DFT results

| Compound | Symmetry | Case | Method | Remark | Formation energy [eV per atom] |
|---|---|---|---|---|---|
| GaAl7P7As | Cm | - | r²SCAN+D3(BJ) | - | -0.68 |
| Ti5Si | R32 | - | MACE-MPA-0 (machine-learned potential) | - | -0.27 |
| TaNi3Pd3Al | Fmm2 | - | PET-OMat-S (machine-learned potential) | - | -0.47 |
| HfTiN | C2/m | - | DFT-PBEsol | - | -1.36 |
| MgHf2In3 | P4/mmm | - | MS1 | - | -0.21 |
| Zn2WMoN4 | P-6m2 | - | r²SCAN+SOC | doubtful: it includes the strain energy of another functional's geometry | -0.40 |
| CdHg2Zn2Te5 | R3m | - | SevenNet-0 (machine-learned potential) | - | -0.36 |
| Ca5MgS6 | C2/m | - | DFT (LDA) | doubtful: it includes the strain energy of another functional's geometry | -2.19 |
| BiIn3Te6 | P21/m | - | MACE-MPA-0 (machine-learned potential) | doubtful: it includes the strain energy of another functional's geometry | -0.25 |
| AlIn3Ge4O14 | R-3m | - | DFT-PBEsol | - | -1.84 |
| MoTlOCl4 | C2 | 2D sheet, 1 monolayer | MS-PBEl | doubtful: it includes the strain energy of another functional's geometry | -1.12 |
| ordered Ta0.5Nb0.5As2 | P2/m | - | DFT-r2SCAN | - | -0.58 |
| Sc2AuAl3 | P63/mmc | - | DFT-PBEsol | - | -0.64 |
| Cr2Cu2SbS6 | C2/m | - | MACE-MPA-0 (machine-learned potential) | - | -0.40 |
| SrIrIn2 | Cmcm | - | SCAN+rVV10 | doubtful: it includes the strain energy of another functional's geometry | -0.53 |
| CoPTe | P2_13 | - | DFT-r2SCAN | - | -0.25 |
| Hf4Ni4Si5Ge3 | Cm | - | DFT-r2SCAN | - | -0.53 |
| Sr2PdCuAs4 | Amm2 | - | DFT-PBEsol | - | -0.73 |
| Sn3SiO8 | P2/m | - | MACE-MPA-0+D3(BJ) (machine-learned potential) | - | -2.09 |
| Na2CdSTe | P3m1 | - | DFT-HSE06 | - | -0.96 |
| In2GaAlPAs3 | Fmm2 | - | PET-OMat-S (machine-learned potential) | - | -0.32 |
| Hf4V4Si3Ge | Amm2 | - | MACE-MPA-0 (machine-learned potential) | - | -0.67 |
| Ca2Y4Ag3 | Amm2 | - | WC | doubtful: it includes the strain energy of another functional's geometry | -0.14 |
| MnCo3 | R-3m | - | DFT-HSE06 | doubtful: it includes the strain energy of another functional's geometry | 0.17 |